Computed values

Calculations on a fluorine interstitial defect in cuprite (copper(I) oxide) with DFT-HSE06 (remark: a lower state may be missing; spin-orbit coupling matters here, and is left out; this method missed its lab check) yield a transition level above valence band (0/-1) of 0.82 eV and a transition level below conduction band (0/-1) of 1.22 eV.
Calculations on W-site Ni in free-standing 2H-WS2 single layer with r2SCAN+rVV10 with spin–orbit coupling (remark: such values missed their lab check) yield a transition level above valence band (-1/-2) of 2.15 eV, a transition level below conduction band (-1/-2) of -0.43 eV and a transition level relative to the vacuum level (-1/-2) of -3.58 eV.
With r2SCAN+rVV10 with spin–orbit coupling, we obtain for substitutional Cr on the W site next to Se vacancy in freestanding 2H-WSe2 monolayer (remark: such values missed their lab check) a transition level above valence band (0/-1) of 0.56 eV, a transition level below conduction band (0/-1) of 0.85 eV, a transition level relative to the vacuum level (0/-1) of -4.53 eV, a transition level above valence band (-1/-2) of 2.05 eV, a transition level below conduction band (-1/-2) of -0.64 eV and a transition level relative to the vacuum level (-1/-2) of -3.04 eV.
With DD-r2SCAN, we obtain for an indium-site vacancy in CuAu-I ordered In0.5Ga0.5As (atomically ordered alloy, global-minimum geometry for each charge state q) (remark: not checked against measurements) a transition level above valence band (0/-1) of 0.07 eV, a pressure coefficient of the transition level's height above the valence band (0/-1) of -42 meV/GPa and a pressure coefficient of the transition level's depth below the conduction band (0/-1) of 142 meV/GPa.
Calculations on F adsorbed on free-standing single-layer GaS with DFT-HSE06 (remark: the same atoms are lower as another defect; such values missed their lab check) yield a transition level above valence band (+1/0) of 1.39 eV, a transition level below conduction band (+1/0) of 1.85 eV, a transition level relative to the vacuum level (+1/0) of -5.39 eV, a transition level above valence band (0/-1) of 1.94 eV, a transition level below conduction band (0/-1) of 1.30 eV and a transition level relative to the vacuum level (0/-1) of -4.84 eV.
Calculations on copper substituting for titanium in tetragonal perovskite BTO with r2SCAN with HSE06 band edges (remark: the perfect host is probably unstable at 0 K; less sure for a partly filled d or f shell; the host's gap is unsure; this method missed its lab check) yield a transition level above valence band (-1/-2) of 1.19 eV, a transition level below conduction band (-1/-2) of 2.12 eV, a transition level above valence band (-2/-3) of 2.60 eV and a transition level below conduction band (-2/-3) of 0.70 eV.
Calculations on a hydrogen–germanium defect pair (H_i–Ge_Al) in α-aluminum oxide (ground-state configuration in each charge state) with DFT-r2SCAN (remark: not checked against measurements) yield a transition level above valence band (0/-1) of 4.94 eV, a pressure coefficient of the transition level's height above the valence band (0/-1) of 37 meV/GPa and a pressure coefficient of the transition level's depth below the conduction band (0/-1) of 13 meV/GPa.
Calculations on an aluminum interstitial defect in α-germanium monotelluride (R3m) with r2SCAN+rVV10 with HSE06 band edges (remark: a charge may not be stable; a lower state may be missing; spin-orbit coupling matters here, and is left out; this method missed its lab check) yield a transition level above valence band (+3/+1) of 0.16 eV and a transition level below conduction band (+3/+1) of 0.56 eV.
With DFT-HSE06, we obtain for a ruthenium interstitial defect in monoclinic hafnia (spin magnetic moments of 2 and 1 μB in charge states +2 and +1, respectively) (remark: the spin is unsure) a transition level above valence band (+2/+1) of 2.71 eV and a transition level below conduction band (+2/+1) of 3.01 eV.
Calculations on C on S's site in free-standing monolayer 1T-HfS2 with dielectric-dependent range-separated hybrid r2SCAN (remark: such values missed their lab check) yield a transition level above valence band (+2/+1) of 0.74 eV, a transition level below conduction band (+2/+1) of 2.32 eV and a transition level relative to the vacuum level (+2/+1) of -6.76 eV.
Calculations on silicon substituting for zirconium in m-zirconium dioxide with r2SCAN with HSE06 band edges (remark: the host's gap may be too narrow) yield a transition level above valence band (-1/-2) of 4.88 eV and a transition level below conduction band (-1/-2) of 0.33 eV.
Calculations on copper interstitial in amorphous Zn2SiO4 (ground-state site in each structural model, averaged over models) with PBEsol on r2SCAN geometries (remark: not checked against measurements; a learned potential made the glass; a charge between them is left out, as it didn't stay on the guest) yield a transition level above valence band (+1/-1) of 2.26 eV.
Calculations on NO substituting for Se in freestanding monolayer 2H-MoSe2 with r2SCAN+rVV10 with spin–orbit coupling (remark: the same atoms are lower as another defect; such values missed their lab check) yield a transition level above valence band (+1/0) of -0.11 eV, a transition level below conduction band (+1/0) of 1.57 eV, a transition level relative to the vacuum level (+1/0) of -5.59 eV, a transition level above valence band (0/-1) of 0.81 eV, a transition level below conduction band (0/-1) of 0.66 eV and a transition level relative to the vacuum level (0/-1) of -4.67 eV.
Calculations on the adsorbed Au atom on suspended single-layer penta-PdSe2 with r2SCAN+rVV10 with spin–orbit coupling (remark: such values missed their lab check) yield a transition level above valence band (+1/0) of -0.22 eV, a transition level below conduction band (+1/0) of 1.83 eV, a transition level relative to the vacuum level (+1/0) of -5.83 eV, a transition level above valence band (0/-1) of 1.05 eV, a transition level below conduction band (0/-1) of 0.55 eV and a transition level relative to the vacuum level (0/-1) of -4.55 eV.
With DFT-HSE06, we obtain for an adatom of Cl on free-standing monolayer 1T-ZrSe2 (remark: such values missed their lab check) a transition level above valence band (+1/-1) of 0.32 eV, a transition level below conduction band (+1/-1) of 0.89 eV and a transition level relative to the vacuum level (+1/-1) of -5.86 eV.
With r2SCAN with HSE06 band edges + a hydrogenic model with r2SCAN's band mass, we obtain for tin substituting for aluminum in rhombohedral LAO (R-3c) (remark: r2SCAN misplaces the host's 4f levels; the host's gap may be too narrow; this method missed its lab check) a transition level above valence band (+1/0) of 5.30 eV and a transition level below conduction band (+1/0) of 0.01 eV.